Calculations on the reaction S-H* + Hf(NMe2)4 → S-Hf(NMe2)3* + HNMe2 (first ligand exchange) on SH/H-terminated Ge(100)-(2×1), one of each per dimer, with all SH groups on the same side of the dimer row (surface supercell of 1.28 nm²) with ωB97M-V//r²SCAN+rVV10 (remark: not checked against measurements; the reference surface relaxed to a lower form) yield an E_ads before reaction (negative = bound) of -0.69 eV, an energy of reaction between isolated reactants and isolated products of -1.15 eV, a pre-desorption reaction energy, from separated reactants to adsorbed products of -1.63 eV and a desorption energy of the gaseous product of 0.49 eV.

Calculations on the splitting of surface-bound BCl into adsorbed boron and chlorine atoms on Rh(111) with harmonic transition-state theory on r²SCAN+rVV10//rev-vdW-DF2 (remark: the same calculation in rev-vdW-DF2 missed its lab check on barriers; the slab's lower magnetic state isn't used) yield a log10 of the forward rate constant in s⁻¹ at 200 °C of 2.2, a log10 of the forward rate constant in s⁻¹ at 300 °C of 4.0, a log10 of the forward rate constant in s⁻¹ at 400 °C of 5.2 and a 300 °C reverse rate constant per site at unit coverages, log10(k/s⁻¹) of 4.9.

With HSE, we obtain for an O atom (bonded to 1 Si at 1.64 Å and 1 As at 1.80 Å with an angle of 134°; bonded to the added As; 1.9 Å into the amorphous SiO2 from the interface) at a Si dangling bond (backed by three O) with As in place of the Si (charge 0; 3.0 Å into the amorphous SiO2 from the interface) in a stack of SiO2 on (001)-oriented Si (remark: one small model of the interface) a ground-state O partial charge from intrinsic atomic orbitals of -0.88 e.

With r²SCAN + defect scattering theory, we obtain for a Ti antisite on the Al site (Ti_Al) in Al2Ti (Cmmm) (the 2b Al site, with the a axis shorter than b) (remark: not checked against measurements; it's magnetic in only some functionals) an average residual resistivity per at.% over crystal directions, dilute limit of 23.4 μΩ cm per at.%, a dilute-limit defect resistivity per at.% for current along a of 15.8 μΩ cm per at.%, a dρ_0,b/dc (c → 0) of 21.7 μΩ cm per at.% and an out-of-plane (c-axis) residual resistivity per at.%, dilute limit of 32.6 μΩ cm per at.%.

Calculations on the reaction HfCl4 → HfCl4* (between the inhibitors) at a full inhibitor layer of butyl(dimethylamino)dimethylsilane (bound by SiMe2(nBu)(NMe2) → SiC8H20N* + ½ H2; 2.0 per nm²), less one molecule per cell, on bare W(110) (1.48 nm² cell) with optB88-vdW//r²SCAN+rVV10 (remark: not checked against measurements) yield an energy change of reaction from isolated reactants to adsorbed products of -2.54 eV.

With PBEsol ΔSCF on r²SCAN+rVV10 geometries, we obtain for a C atom (bonded to 2 C and N) of intact adsorbed aniline on Ru(0001) with a quarter monolayer of atomic oxygen adsorbed at hcp hollows in a (2×2) arrangement (adsorbed at an areal density of 0.99/nm²) (remark: its lab check passed, but had no case like this) a C 1s core-level binding energy (CLBE, Fermi-level reference, aligned to one measured peak) of 285.42 eV.

Calculations on CsCl-type LaZn (Pm-3m) (r2SCAN structure) with PBEsol + Boltzmann transport with a constant mean free path (remark: the same calculation in r2SCAN missed its lab check; the lattice has imaginary phonons at 295 K in one or more functionals) yield a Hall carrier concentration nH at 295 K (from the magnitude of the mean RH) of 6.30 ×10²² cm⁻³ and a Hall mobility μH at 295 K per nanometer of mean free path of 0.866 cm²/Vs.

Calculations on the gas-phase reaction Al(NMe2)3 → Al(NMe2)2 + NMe2 with a collision-limit estimate on ωB97M(2)//PBE0-D3(BJ) (remark: not checked against measurements) yield an upper bound on log10(k∞/s⁻¹) at 200 °C of -22.5, an upper bound on log10(k∞/s⁻¹) at 300 °C of -15.0 and an upper bound on log10(k∞/s⁻¹) at 400 °C of -9.7.

With r²SCAN+rVV10, we obtain for the Cu(111)/wz-Al0.86Sc0.14N(0001)/Cu(111) heterostructure under short-circuit conditions (8 cation layers thick, ordered alloy with minority cations in zigzag chains, fcc Cu strained to match the film, abrupt interfaces, single domain) (remark: not checked against measurements) an out-of-plane polarization at the film center normalized to the bulk value of 99 %.

With r²SCAN+rVV10//rev-vdW-DF2, we obtain for CH2CHCH2 adsorbed on Co/Si-terminated CoSi(100) precovered with 15.4 Si per nm² (1.17 nm² cell) (remark: the same calculation in rev-vdW-DF2 missed its lab check on clean surfaces; the surface itself rearranges; the layer rearranges into a higher form than its reference, and a lower one may exist; the slab's lower magnetic state isn't used) a ΔE_form (ref. CH4(g) and H2(g)) of 1.62 eV and a ΔE_ads relative to the clean surface (positive = weaker adsorption) of -0.40 eV.

With HSE06 ΔSCF on r²SCAN+rVV10 geometries, we obtain for an O atom (bonded to O, In and Zn of the surface) of adsorbed atomic O on clean amorphous InGaZnO4 surface (adsorbed at an areal density of 0.86/nm²) (remark: not checked against measurements; one small patch, and a learned potential made the glass; a bond of the surface opens; less sure, as electrons probably drifted into a level that the hole pulls down) an O 1s core-level shift with respect to O bound to 2 H atoms in gaseous H2O of -1.66 eV.

With CCSD(T)//ωB97X-D3(BJ), we obtain for the gas-phase dissociative ionization e⁻ + MnMe(CO) → MnMe + CO⁺ + 2 e⁻ (remark: not checked against measurements; spin-contaminated; a structure keeps a stray imaginary mode; a ground state's spin is unsure) a thermochemical threshold at 0 K of 14.53 eV.

With r²SCAN+rVV10, we obtain for perovskite SrHfO3 with 1 Ga for Hf and 1 F for O in 8 formula units (lowest arrangement found, stress-free, space group P1) (remark: not checked against measurements) a fractional contribution of oxygen to the valence band edge of 0.94, a fraction of Hf character at the bottom of the conduction band of 0.83, a fraction of Sr character at the bottom of the conduction band of 0.10 and a fraction of O character at the bottom of the conduction band of 0.06.

With B3LYP-D4/C-PCM, we obtain for intermediate 2 of the aqueous Si(OH)3-SnH3 + HF reaction (Si-Sn bond breaking, cluster model of SiGeSn) (3 further explicit waters, etchant at 1 mol/L, associative path; at this point: with the bond broken and a new group on the center) a Si-Sn bond distance (bond to the leaving group) of 4.498 angstrom, a length of the new Si-F bond of 1.607 angstrom and a ∠(new bond, bond to LG) of 124 °.

Calculations on the complex formed by a P dopant on a Si site and an O monovacancy (P_Si–V_O) in α-quartz SiO2 (overall spin moment 0 μB when the defect charge is +3, 1 μB when it is +2, metastable arrangement when it is +3) with HSE (remark: the pair isn't bound at some charges; an unsure charge correction) yield a (2+/3+) level relative to the valence band maximum of 0.36 eV and a (2+/3+) level's depth below the conduction band minimum of 7.46 eV.

With HISS, we obtain for a Ge dangling bond (backed by three Ge) with added OH near the interface of Al2O3 on Ge(001) (d = 0.5 Å into Ge, interface 2: lower Ge(001)/Al2O3) (remark: one site in one model; the site was built around H, so may be tight; a lower structure may be missing; not checked against measurements) a free-radical OH binding energy (positive for binding), total charge 0 unchanged of 3.61 eV, a binding energy (positive if bound) relative to a free OH radical (Fermi level at the VBM of Ge) of 3.61 eV, a binding energy (positive if bound) relative to a free OH radical (Fermi level at mid-gap of Ge) of 3.51 eV and a binding energy (positive if bound) relative to a free OH radical (Fermi level at the CBM of Ge) of 3.05 eV.